Computed values

[r2SCAN+rVV10] monoclinic CuY4TeSe2 (P2/m): reflectance at 450 nm = 24 %, reflectance at 550 nm = 30 %, reflectance at 633 nm = 39 %, reflectance at 650 nm = 40 %
[DFT-r2SCAN] tetragonal CuPdNbTi (P4mm): reflectance at 450 nm = 56 %, reflectance at 550 nm = 58 %, reflectance at 633 nm = 60 %, reflectance at 650 nm = 61 %
[DFT-r2SCAN] orthorhombic Pd3Sr2Ge5 (Ibam): reflectance at 450 nm = 46 %, reflectance at 550 nm = 53 %, reflectance at 633 nm = 60 %, reflectance at 650 nm = 61 %
[DFT-r2SCAN] monoclinic Zn2RuLa4 (C2/m): reflectance at 450 nm = 56 %, reflectance at 550 nm = 56 %, reflectance at 633 nm = 59 %, reflectance at 650 nm = 59 %
[DFT-r2SCAN] monoclinic InPd8Sb2 (C2/m): reflectance at 450 nm = 53 %, reflectance at 550 nm = 58 %, reflectance at 633 nm = 59 %, reflectance at 650 nm = 60 %
[r2SCAN+rVV10] hexagonal HgRbSb (P63/mmc): reflectance at 450 nm = 43 %, reflectance at 550 nm = 41 %, reflectance at 633 nm = 33 %, reflectance at 650 nm = 32 %
[DFT-r2SCAN] orthorhombic Zn3IrZr4 (Pmmm): reflectance at 450 nm = 51 %, reflectance at 550 nm = 56 %, reflectance at 633 nm = 59 %, reflectance at 650 nm = 59 %
[r2SCAN+rVV10] monoclinic InY6Te5 (C2/m): reflectance at 450 nm = 26 %, reflectance at 550 nm = 36 %, reflectance at 633 nm = 37 %, reflectance at 650 nm = 37 %
[DFT-r2SCAN] LaPdIn (P-62m): reflectance at 450 nm = 45 %, reflectance at 550 nm = 54 %, reflectance at 633 nm = 55 %, reflectance at 650 nm = 54 %
[DFT-r2SCAN] orthorhombic Sn3Mg2Ca (Cmmm): reflectance at 450 nm = 68 %, reflectance at 550 nm = 64 %, reflectance at 633 nm = 70 %, reflectance at 650 nm = 71 %
[DFT-r2SCAN] hexagonal Ni6MgAs4 (P-6m2): reflectance at 450 nm = 44 %, reflectance at 550 nm = 44 %, reflectance at 633 nm = 49 %, reflectance at 650 nm = 49 %
[DFT-r2SCAN] Nb3Mo5 (Im-3m): reflectance at 450 nm = 59 %, reflectance at 550 nm = 58 %, reflectance at 633 nm = 59 %, reflectance at 650 nm = 60 %
[DFT-r2SCAN] CaAuSi2 (P21/m): reflectance at 450 nm = 50 %, reflectance at 550 nm = 49 %, reflectance at 633 nm = 48 %, reflectance at 650 nm = 48 %
[DFT-r2SCAN] tetragonal FeSc2Y (P4/mmm): reflectance at 450 nm = 46 %, reflectance at 550 nm = 51 %, reflectance at 633 nm = 53 %, reflectance at 650 nm = 54 %
[DFT-r2SCAN] hexagonal Al9Rh2Ca (P6/mmm): reflectance at 450 nm = 63 %, reflectance at 550 nm = 60 %, reflectance at 633 nm = 56 %, reflectance at 650 nm = 55 %
[DFT-r2SCAN] orthorhombic AlZrPt2 (Pnma): reflectance at 450 nm = 50 %, reflectance at 550 nm = 51 %, reflectance at 633 nm = 53 %, reflectance at 650 nm = 53 %
[DFT-r2SCAN] monoclinic Ga6ZnCa2 (C2/m): reflectance at 450 nm = 66 %, reflectance at 550 nm = 67 %, reflectance at 633 nm = 67 %, reflectance at 650 nm = 67 %
[DFT-r2SCAN] monoclinic Au2Ca3Si4 (C2/m): reflectance at 450 nm = 40 %, reflectance at 550 nm = 42 %, reflectance at 633 nm = 42 %, reflectance at 650 nm = 41 %
[DFT-r2SCAN] orthorhombic Pd3LaGe (Cmcm): reflectance at 450 nm = 50 %, reflectance at 550 nm = 46 %, reflectance at 633 nm = 52 %, reflectance at 650 nm = 53 %
[DFT-r2SCAN] orthorhombic MnTi2Si2 (Immm): reflectance at 450 nm = 49 %, reflectance at 550 nm = 49 %, reflectance at 633 nm = 48 %, reflectance at 650 nm = 48 %
[DFT-r2SCAN] tetragonal AgCuSr2N (P4/mmm): reflectance at 450 nm = 42 %, reflectance at 550 nm = 42 %, reflectance at 633 nm = 36 %, reflectance at 650 nm = 35 %
[DFT-r2SCAN] tetragonal AuAg3Ca4 (P4/mmm): reflectance at 450 nm = 50 %, reflectance at 550 nm = 61 %, reflectance at 633 nm = 67 %, reflectance at 650 nm = 65 %
[DFT-r2SCAN] monoclinic PdCa2As2 (C2/m): reflectance at 450 nm = 39 %, reflectance at 550 nm = 42 %, reflectance at 633 nm = 40 %, reflectance at 650 nm = 40 %
[DFT-r2SCAN] Hf2FeRh (Fm-3m): reflectance at 450 nm = 47 %, reflectance at 550 nm = 54 %, reflectance at 633 nm = 53 %, reflectance at 650 nm = 52 %
[DFT-r2SCAN] LaRhIr2Al4 (R-3m): reflectance at 450 nm = 50 %, reflectance at 550 nm = 50 %, reflectance at 633 nm = 48 %, reflectance at 650 nm = 49 %
[DFT-r2SCAN] orthorhombic SnZr4 (Imma): reflectance at 450 nm = 51 %, reflectance at 550 nm = 53 %, reflectance at 633 nm = 56 %, reflectance at 650 nm = 56 %
[DFT-r2SCAN] eta-Ti3N2: reflectance at 450 nm = 51 %, reflectance at 550 nm = 58 %, reflectance at 633 nm = 58 %, reflectance at 650 nm = 57 %
[DFT-r2SCAN] Ti2W3As4 (Cm): reflectance at 450 nm = 47 %, reflectance at 550 nm = 48 %, reflectance at 633 nm = 51 %, reflectance at 650 nm = 51 %
[DFT-r2SCAN] YMg5Rh (Cmcm): reflectance at 450 nm = 64 %, reflectance at 550 nm = 64 %, reflectance at 633 nm = 68 %, reflectance at 650 nm = 68 %
[DFT-r2SCAN] monoclinic Sn4Ni3 (C2/m): reflectance at 450 nm = 50 %, reflectance at 550 nm = 54 %, reflectance at 633 nm = 57 %, reflectance at 650 nm = 57 %
[DFT-r2SCAN] monoclinic RhZr4 (Cc): reflectance at 450 nm = 55 %, reflectance at 550 nm = 60 %, reflectance at 633 nm = 63 %, reflectance at 650 nm = 63 %
[DFT-r2SCAN] monoclinic Ga8Mo3 (C2/m): reflectance at 450 nm = 53 %, reflectance at 550 nm = 52 %, reflectance at 633 nm = 50 %, reflectance at 650 nm = 50 %